| compound | case | functional | remark | result |
|---|---|---|---|---|
| initially adsorbate-free p(2×2) asymmetric-dimer Si(100) slab with F added at an areal density of 16.9 nm⁻² | one impact of a neutral 25 eV Ar atom, incident along the normal, aimed at a point 0.1 Å from the highest Si atom, on a line that passes 1.43 Å from F 0.7 Å above the top and 1.53 Å from F 0.7 Å above the top, slab at 0 K, depths below the host's highest atom, negative above it | r2SCAN molecular dynamics | one trajectory, not a mean | projectile depth at 1.2 fs -3.75 Å; projectile depth at 7.1 fs -3.10 Å; projectile depth at 13 fs -2.46 Å; projectile depth at 20.4 fs -1.75 Å; projectile depth at 24.6 fs -1.48 Å; projectile depth at 50.2 fs -1.62 Å |
| bare W(100) | one impact of a neutral 25 eV He atom, incident along the normal, on a line that passes 0.93 Å from W at the top and 1.44 Å from W 1.5 Å below the top, slab at 0 K, depths below the host's highest atom, negative above it | r2SCAN molecular dynamics | one trajectory, not a mean | projectile depth at 415.6 fs 4.43 Å |
| β-Si3N4(0001) with 6.0 NH2 and 6.0 NH per nm², after adding 5.3 HCl per nm² | one impact of a neutral 25 eV Ar atom, incident along the normal, aimed at a point 0.1 Å from the highest Si atom, on a line that passes 1.22 Å from H 4.1 Å above the top and 0.33 Å from H 3.1 Å above the top, slab at 0 K, depths below the host's highest atom, negative above it | r2SCAN molecular dynamics | one trajectory, not a mean | projectile depth at 1.2 fs -6.81 Å; projectile depth at 7.1 fs -6.16 Å; projectile depth at 13 fs -5.51 Å; projectile depth at 19 fs -4.88 Å; projectile depth at 24 fs -4.41 Å; projectile depth at 26.5 fs -4.21 Å |
| a-HfO2 with an areal OH density of 6.7 nm⁻² | one impact of a neutral 25 eV Ar atom, incident along the normal, on a line that passes 1.81 Å from H 0.8 Å below the top and 1.95 Å from O 1.2 Å below the top, slab at 0 K, depths below the host's highest atom, negative above it | r2SCAN molecular dynamics | one trajectory, not a mean; a learned potential made the glass | projectile depth at 176.4 fs -3.30 Å |